DFT results

compound, symmetry, case, functional, remark, result, experimental value
Zn4P6ON12, I-43m, Zn on the N site (ZnN), r²SCAN with HSE06 band edges, further charges may be stable, (3+/1+) transition level above the valence band 2.09 eV; (3+/1+) transition level below the conduction band 2.54 eV; (1−/3−) transition level below the conduction band 0.01 eV, -
La6Ag3Au, P21/m, -, r2SCAN meta-GGA, -, Vzz(Au) 14.2 ×10²¹ V/m²; (Vxx − Vyy)/Vzz at the Au site 0.91; Au quadrupolar coupling constant CQ (absolute value) 188 MHz; highest nuclear quadrupole resonance frequency of gold 106 MHz, -
Bi2MgIrO6, P21/c, -, r2SCAN meta-GGA, -, "unsigned on-site spin magnetic moment (Ir, w/ SOC) 0.27 μB; net spin moment with SOC 0.59 μB per formula unit", -
SnIn2Pt2IrY3, Amm2, -, r2SCAN meta-GGA, -, Vzz(Ir) 17.9 ×10²¹ V/m²; (Vxx − Vyy)/Vzz at the Ir site 0.03; Ir quadrupolar coupling constant CQ (absolute value) 354 MHz; highest nuclear quadrupole resonance frequency of iridium 177 MHz; Vzz(Pt) 39.3 ×10²¹ V/m²; (Vxx − Vyy)/Vzz at the Pt site 0.14, -
FeMnTa6, I4/mmm, -, r²SCAN + spin-orbit coupling, -, local orbital moment on Mn for spin quantisation along the c axis -0.003 μB, -
PtV3C, R-3m, -, r2SCAN meta-GGA, -, DOS at the Fermi level 0.35 per eV per atom, -
ordered AlAs0.5P0.5, P-4m2, -, r2SCAN meta-GGA, -, square root of the per-axis mean-square displacement (MSD) of Al at 298 K 0.086 angstrom; square root of the per-axis mean-square displacement (MSD) of As at 298 K 0.080 angstrom; square root of the per-axis mean-square displacement (MSD) of P at 298 K 0.081 angstrom, -
V2Ba3S7, P63, -, r²SCAN+rVV10, -, square root of the per-axis mean-square displacement (MSD) of Ba at 298 K 0.122 angstrom; square root of the per-axis mean-square displacement (MSD) of V at 298 K 0.097 angstrom; square root of the per-axis mean-square displacement (MSD) of S at 298 K 0.117 angstrom, -
CaIn2P2(0001)/Ge(111) heterostructure, -, -, r²SCAN+rVV10 with HSE06 band edges, this method missed its lab check, valence band offset (CaIn2P2 relative to Ge) -0.26 eV; conduction band offset (CaIn2P2 relative to Ge) 0.21 eV, -
YIrIn5, P4/mmm, -, r2SCAN meta-GGA, -, Vzz(Ir) 4.42 ×10²¹ V/m²; (Vxx − Vyy)/Vzz at the Ir site 0.00; Ir quadrupolar coupling constant CQ (absolute value) 87.2 MHz; highest nuclear quadrupole resonance frequency of iridium 43.6 MHz, -
InPt2Ca2, Immm, -, r2SCAN meta-GGA, -, Vzz(Pt) 29.6 ×10²¹ V/m²; (Vxx − Vyy)/Vzz at the Pt site 0.92, -
AlCu2BSe4, I-4, free carriers (electrons), HSE06 + spin-orbit coupling, -, maximum PF/τ at 300 K 15 ×10¹⁰ W/(m K² s); maximum PF/τ at 600 K 45 ×10¹⁰ W/(m K² s); maximum PF/τ at 900 K 76 ×10¹⁰ W/(m K² s), -
hcp Tm, P63/mmc, -, r²SCAN+D3, 4f moments left out, spin moment per Tm atom 0.33 μB, "ordered moment = 7 μB (hexagonal, for Tm, neutron diffraction)"
In4CdP4S, R3m, holes, r²SCAN + spin-orbit coupling, "The undoped crystal's own electrons and holes change the coefficient by 10 μV/K or more up to 10¹⁸ per cm³ at 900 K, and the second set's often at heavier doping and lower temperature too. Those values hang on the gap, and on giving electrons and holes the same relaxation time. r2SCAN usually makes a gap too narrow. HSE06 gives these bands a gap of 1.28 eV", maximum power factor per unit relaxation time (PF/τ) for Seebeck magnitudes ≥ 100 μV/K at 600 K 13 ×10¹⁰ W/(m K² s), -
HfIrAu, I4mm, -, r2SCAN meta-GGA, -, Vzz(Ir) -36.2 ×10²¹ V/m²; (Vxx − Vyy)/Vzz at the Ir site 0.00, -
ordered W0.5Mo0.5O3, Amm2, "Ni incorporated on the W sublattice (NiW), defect formation energy minimized over growth conditions", r²SCAN with HSE06 band edges, -, "formation energy (charge 0, Fermi level at VBM) 4.50 eV; formation energy (charge -1, Fermi level at VBM) 6.52 eV; formation energy (charge -2, Fermi level at VBM) 8.83 eV", -
Sc2IrGa3, P63/mmc, 193Ir Mössbauer spectrum, r2SCAN meta-GGA, -, electric quadrupole splitting at the iridium nucleus 1.65 mm/s; Vzz(Ir) 10.7 ×10²¹ V/m²; (Vxx − Vyy)/Vzz at the Ir site 0.00, -
UO3, Pm-3m, interstitial Cu, r²SCAN with HSE06 band edges, "further charges may be stable; The perfect crystal gains by a distortion that a defect or a carrier set off in another calculation, so it is probably unstable at 0 K, and these numbers are for the undistorted form", (3+/2+) triple donor level above the valence band 1.17 eV, -
PtOF2, Pca21, Ni incorporated on the Pt sublattice (NiPt), HSE06 hybrid DFT, further charges may be stable, acceptor ionization energy (0/1−) 0.71 eV; (0/1−) acceptor level below the conduction band 1.70 eV, -
VMnSe3, P21/m, -, r2SCAN meta-GGA, -, energy above hull (E_hull) 25 meV per atom; cohesive energy 3.97 eV/atom; DOS at the Fermi level 0.52 per eV per atom; bare Sommerfeld coefficient 6.15 mJ/(mol K²); ρ_calc 5.52 g/cm^3, -
Pt2PdMg3, P4/mmm, -, r2SCAN meta-GGA, -, Vzz(Pt) 16.9 ×10²¹ V/m²; (Vxx − Vyy)/Vzz at the Pt site 0.00, -
Sc3IrIn3Ge2, P-62m, -, r2SCAN meta-GGA, -, Vzz(Ir) 4.30 ×10²¹ V/m²; (Vxx − Vyy)/Vzz at the Ir site 0.00, -
NbOF3, Cmcm, "W on Nb's site, in the growth that favours it most", r²SCAN+rVV10 with HSE06 band edges, further charges may be stable, "formation energy (charge +1, Fermi level at VBM) -3.98 eV", -
BiOI(001)/ZnSe(100) heterostructure, -, -, r²SCAN+rVV10 with HSE06 band edges, this method missed its lab check, conduction band offset (BiOI relative to ZnSe) -2.13 eV, -
Zn4B6O12S, I-43m, 600 K, r2SCAN meta-GGA, -, frequency at which the normalised accumulated lattice thermal conductivity for 100 nm crystallites reaches 50% 91 cm^-1; frequency at which the normalised accumulated lattice thermal conductivity for 100 nm crystallites reaches 90% 641 cm^-1, -
YNa2KSi6O15, Imma, 600 K, r2SCAN meta-GGA, -, heat-capacity-weighted anharmonic linewidth-to-frequency ratio in percent 4.8, -
tr6-CaGe2, -, holes, HSE06 + spin-orbit coupling, -, maximum PF/τ at 600 K 2.3 ×10¹⁰ W/(m K² s); maximum PF/τ at 900 K 4.5 ×10¹⁰ W/(m K² s), -
TaVSe3, C2/m, -, r²SCAN + spin-orbit coupling, -, tantalum orbital moment m_orb for the [0.26 1 −0.48] spin direction -0.015 μB; vanadium orbital moment m_orb for the [0.26 1 −0.48] spin direction -0.010 μB; tantalum orbital moment m_orb for the [1 −0.54 0.93] spin direction -0.007 μB; vanadium orbital moment m_orb for the [1 −0.54 0.93] spin direction -0.003 μB, -
RhFeCa3O6, R-3c, -, r²SCAN + spin-orbit coupling, -, anisotropy constant K 0.53 MJ/m³; MAE 0.43 meV per magnetic atom, -
CsCu2MoBr8, C2/m, -, r2SCAN meta-GGA, -, magnon stiffness 1380 meV Å²; magnetic exchange stiffness (Aex) 1.5 pJ/m, -
NbLuO4, P2/c, "Lu on the Nb site (LuNb), defect formation energy minimized over growth conditions", r²SCAN with HSE06 band edges, -, "formation energy (charge -1, Fermi level at VBM) 4.59 eV; formation energy (charge -2, Fermi level at VBM) 5.92 eV", -
film of PtSn4 on GaN(000-1), -, -, r²SCAN with HSE06 band edges, this method failed its lab check, φBn 1.09 eV; φBp 2.06 eV, -